orthorhombic Ni₂TbLaSi₄ in #38 by r2SCAN → density 6.29 g/cm³, energy above competing phases 146 meV/atom, states at Fermi level 0.48 per eV per atom
trigonal Bi₂Nb₂N in #164 by r2SCAN → density 9.67 g/cm³, cohesive energy 4.91 eV/atom, states at Fermi level 0.396 per eV per atom
tetragonal Ir₂BaSi₂ in #139 by PBE → density 9.32 g/cm³, energy above competing phases 50 meV/atom, cohesive energy 5.94 eV/atom, states at Fermi level 0.23 per eV per atom
hexagonal Ni₆Si₂B in #189 by r2SCAN → density 7.73 g/cm³, energy above competing phases -16 meV/atom, cohesive energy 5.29 eV/atom, states at Fermi level 0.41 per eV per atom
rhombohedral Pd₃Ba in #166 by r2SCAN → density 9.30 g/cm³, energy above competing phases -1 meV/atom, cohesive energy 4.10 eV/atom, states at Fermi level 0.78 per eV per atom
Sr2MnFeO6 in P-6m2 by r2SCAN+U → density 5.32 g/cm³, energy above competing phases 54 meV/atom, states at Fermi level 0.26 per eV per atom
PdIn in Pm-3m by r2SCAN → density 10.53 g/cm³, energy above competing phases 6 meV/atom, cohesive energy 3.82 eV/atom, states at Fermi level 0.31 per eV per atom